Computed values

cadmium(II) selenide [Fm-3m], (001) in-plane biaxial strain of -1%; PET-OMat-S (machine-learned potential); strain-induced change in total energy: 1.858 meV atom⁻¹; half-trace of the in-plane stress tensor (compression negative): -1.269 GPa
AlPSi [P3m1], -4.5% biaxial strain parallel to (0001), zero out-of-plane strain; PBEsol+D3(BJ); strain-induced change in total energy: 62.36 meV atom⁻¹; half-trace of the in-plane stress tensor (compression negative): -12.03 GPa
CsTiO6I [P312], -2% biaxial strain in the (0001) plane; MACE-MPA-0+D3(BJ) (machine-learned potential); strain-induced change in total energy: 8.319 meV atom⁻¹; half-trace of the in-plane stress tensor (compression negative): -3.865 GPa
Pb4S2SeTe [P4mm], uniaxial strain ∥ [100]: +4.5%, transverse dimensions constant; r²SCAN+SOC; strain-induced change in total energy: 13.41 meV atom⁻¹; σ_uniaxial (tensile > 0): 3.045 GPa